{"formula": "alpha-quartz SiO2", "sg": "P3221", "case": "P on Si's site next to a vacancy of Si, charge -3, atom: P with 4 O at 1.46 to 1.60 Å, part of the defect", "xc": "DFT (r2SCAN)", "ground-state q_Bader(P) [e]": 3.73}
{"formula": "AlH(NH2)2 → Al(NH2)2 + H (gas phase)", "xc": "ωB97M-V//ωB97X-D3(BJ)", "remark": "not checked against measurements", "energy required to break the bond at T = 0 K [eV]": 3.82}
{"formula": "amorphous Si3N4 with 4.3 NH2 and 4.3 NH per nm²", "case": "reaction [C4H10O3Si]H* + Ru(EtCp)2 → [C4H10O3Si]Ru(EtCp)* + EtCpH (Ru(EtCp)2 = bis(ethylcyclopentadienyl)ruthenium) at a full inhibitor layer of butyltrihydroxysilane (bound by Si(nBu)(OH)3 + NH2* → SiC4H11O3* + NH3; 3.4 per nm²), 1.16 nm² cell", "xc": "ωB97M-V//r2SCAN+rVV10", "remark": "not checked against measurements; its edge-sharing tetrahedra may be unusually reactive; one patch of a glass that a learned potential made; the slab has a lower form", "TS energy relative to separated reactants [eV]": 2.31, "energy barrier with respect to the adsorbed state [eV]": 3.44, "E(adsorbed products) − E(separated reactants) [eV]": 1.53, "E(separated products) − E(separated reactants) [eV]": 2.28}
{"formula": "iridium", "sg": "Fm-3m", "case": "aluminum atoms randomly occupying iridium lattice sites, concentration of 2.9 per 100 host sites", "xc": "DFT-PBEsol", "root-mean-square displacement of atoms from their ideal lattice positions [Å]": 0.01, "largest principal strain against the perfect crystal at equal volume (in any cell, uncertain by up to 2 points) [%]": 0.1}
{"formula": "the aqueous cleavage of the Si-Cl bond of Si(OH)3-Cl by HF", "case": "3 further explicit waters, etchant at 1 mol/L, direct path with no adduct", "xc": "DLPNO-CCSD(T)/CBS//B3LYP-D4 plus ωB97M-V/SMD solvation", "remark": "this method missed its lab check", "ΔG_RC relative to isolated reactants (T = 25 °C) [kJ/mol]": 22.5, "Gibbs free energy of the transition state (Si–F formation, Si–Cl cleavage, 2 H transfers) relative to the separated reactants at 25 °C [kJ/mol]": 54.1, "Gibbs free energy of the product complex relative to the separated reactants at 25 °C [kJ/mol]": -29.9}
{"formula": "Pca2₁ Hf0.5Zr0.5O2 with 6.25% Ge on the cation sites", "case": "ε_xx = ε_yy = -2% referred to the polar phase's (111) plane, this phase's own lowest-energy orientation, one SQS realization, Hf15Zr15Ge2O64", "xc": "r2SCAN+rVV10", "remark": "not checked against measurements", "calculated E_g (counting any defect levels) [eV]": 4.42}
{"formula": "Si2H6 adsorbed on Si-terminated NiSi2(111)", "xc": "r2SCAN+rVV10//rev-vdW-DF2", "remark": "the same calculation in rev-vdW-DF2 missed its lab check", "adsorption energy E_ads (negative = bound) [eV]": -0.35, "E_form using SiH4 gas and H2 gas as references [eV]": -0.22}
{"formula": "the reaction cyclo[C(CCH3)CCHCHCH]* → cyclo[C(CCH2)CCHCHCH]* + H* on Al/Ni-terminated NiAl(110)", "xc": "rev-vdW-DF2", "C–H distance in the transition state, breaking bond [Å]": 1.68, "absolute value of the transition-state imaginary frequency, frozen slab [cm^-1]": 803, "net charge on the adsorbate at the saddle point (Bader partitioning) [e]": -2.04, "ΔZPE‡ (forward) [eV]": -0.15}